First-principles data

We ran hybrid DFT (HSE06) on glassy Si–Sr–Ta–O–N (18.8 at.% Si, 15.7 at.% Sr, 4.7 at.% Ta, 52.3 at.% O and 8.5 at.% N) (remark: a learned potential made the glass) and found that its theoretical gap with tail states is 4.388 eV. We ran hybrid DFT (HSE06) on glassy Si–Sc–O (25.8 at.% Si, 9.1 at.% Sc and 65.2 at.% O) (remark: a learned potential made the glass) and found that its theoretical gap with tail states is 5.849 eV. When glassy Si–Al–Sc–O (23.9 at.% Si, 7.7 at.% Al, 3.5 at.% Sc and 64.8 at.% O) is calculated with DFT (r2SCAN) (remark: a learned potential made the glass), the theoretical gap with tail states is 4.238 eV. We ran hybrid DFT (HSE06) on amorphous Si68La26Ti6 oxynitride with 33% N (remark: a learned potential made the glass) and found that its theoretical gap with tail states is 3.563 eV.